Computed values

beta-MgMoO4 (C2/m), P substituting for Mg (site 2 of 2), 1 in 4
functional: DFT (r2SCAN)
total magnetization of the cell: 1 μB
highest spin magnetic moment among all atomic sites: 0.225 μB

BaSrAl4 (F-43m), La substituting for Sr, 1 in 4
functional: DFT (r2SCAN)
lattice parameter along the a axis: 8.370 Å
average nearest-neighbor distance at the 16-coordinate dopant site: 3.482 Å
relative change in volume per atom: -0.881 %

HfZr3Au2 (P4mm)
functional: SevenNet-l3i5 (machine-learned potential)
cell volume per atom: 21 Å3/atom

SrLa2SnO6(001) surface (P21/c), 12.0 Å film
functional: DFT (r2SCAN)
calculated minimum direct band gap: 2.429 eV

Ca4Sn2N (I41/amd)
functional: DFT (PBEsol)
DOS near EF (about ±0.4 eV): 0.481 states/eV per atom

Y2Au2Pb (P42/mnm), (100) surface, 11.9 Å film
functional: DFT (PBEsol)
surface formation energy: 1.3 J m-2

Pd5BiSe (P4/mmm), Pb substituting for Bi, 1 in 4
functional: DFT (PBEsol)
substitution energy: 0.0 eV

Pd5CdP (P4/mmm), S substituting for P, 1 in 4
functional: DFT (r2SCAN)
substitution energy: 1.0 eV

thortveitite (scandium disilicate), Ir substituting for Si, 1 in 8
functional: SevenNet-0 (machine-learned potential)
substitution energy: 7.8 eV

FeCo3Pd2(10-10) surface (P-3m1), 4.5 Å film
functional: HSEsol
remark: doubtful: it includes the strain energy of another functional's geometry
surface formation energy: 2.0 J m-2

PdAu3In2 (C2/m), Li substituting for Au (next to 8 Au, 3 In and 1 Pd), 1 in 18
functional: hybrid DFT (HSE06)
DOS near EF (about ±0.4 eV): 0.250 states/eV per atom

La3Ag2Zn(101) surface (P4/mmm), 10.6 Å film
functional: DFT (r2SCAN)
calculated electronic band gap: 0.0 eV